DFT results

compound	symmetry	system	method	remark	result
trigonal ordered HgS0.5Te0.5	P3m1	+1% uniaxial strain along [0001]	Stillinger-Weber (force field)	-	energy relative to the unstrained cell 0.496 meV/atom; uniaxial stress, positive in tension 0.548 GPa
trigonal Ga5InP5As	P3m1	+2% uniaxial strain along [0001], other dimensions held	GFN1-xTB (tight binding)	-	energy relative to the unstrained cell 3.788 meV/atom; uniaxial stress, positive in tension 2.583 GPa
orthorhombic Al5PAs3Sb	Imm2	+2.4% biaxial strain in the (001) plane, other dimensions held	PET-OMat-S (machine-learned potential)	-	energy relative to the unstrained cell 12.20 meV/atom; mean in-plane stress, positive in tension 3.190 GPa
orthorhombic Mg2Ca2OF6	Pmmn	+1% biaxial strain in the (001) plane	DFT-PBEsol	-	energy relative to the unstrained cell 0.830 meV/atom; mean in-plane stress, positive in tension 1.533 GPa
Sn2Ge5Si	I-42m	+2% biaxial strain in the (001) plane, other dimensions held	GFN1-xTB (tight binding)	-	energy relative to the unstrained cell 9.438 meV/atom; mean in-plane stress, positive in tension 2.828 GPa
rock-salt PbS	-	+0.75% uniaxial strain along [001]	PET-OMat-S (machine-learned potential)	-	energy relative to the unstrained cell 0.515 meV/atom; uniaxial stress, positive in tension 0.819 GPa
CdPbSSe	R3m	+1.5% biaxial strain in the (11-20) plane, other dimensions held	PET-OMAD-S (machine-learned potential)	-	energy relative to the unstrained cell 4.504 meV/atom; mean in-plane stress, positive in tension 1.930 GPa
cubic Al	Fm-3m	+1% biaxial strain in the (001) plane	DFT-PBE	doubtful	energy relative to the unstrained cell 2.267 meV/atom
orthorhombic RhNb	Pmma	-2% uniaxial strain along [010]	DFT-PBEsol	doubtful	energy relative to the unstrained cell 6.607 meV/atom
rhombohedral Cu2AgPt	R-3m	+1.6% uniaxial strain along [0001], other dimensions held	EAM (force field)	-	energy relative to the unstrained cell 2.320 meV/atom; uniaxial stress, positive in tension 3.314 GPa
trigonal K2GeF6	-	+1% uniaxial strain along [0001]	DFT-r2SCAN	-	energy relative to the unstrained cell 0.007 meV/atom; uniaxial stress, positive in tension 0.497 GPa
tetragonal Zn5MgO6	P-4m2	-1.5% uniaxial strain along [100]	DFT-PBE	-	energy relative to the unstrained cell 1.142 meV/atom; uniaxial stress, positive in tension -1.917 GPa
Ru7Co	P4/mmm	+0.8% uniaxial strain along [001]	SevenNet-l3i5 (machine-learned potential)	-	energy relative to the unstrained cell 0.393 meV/atom; uniaxial stress, positive in tension 1.177 GPa
monoclinic MgGeTe3	Pm	-1.2% biaxial strain in the (001) plane	rev-vdW-DF2	-	energy relative to the unstrained cell 1.481 meV/atom; mean in-plane stress, positive in tension -0.666 GPa
tetragonal Sn2Cu2La	P4/nmm	+1.5% uniaxial strain along [001]	DFT-r2SCAN	-	energy relative to the unstrained cell 1.045 meV/atom; uniaxial stress, positive in tension 1.198 GPa
hexagonal MoSeTe	P-6m2	+5.4% shear strain between [11-20] and [1-100]	optB88-vdW	-	energy relative to the unstrained cell 11.45 meV/atom; shear stress 2.875 GPa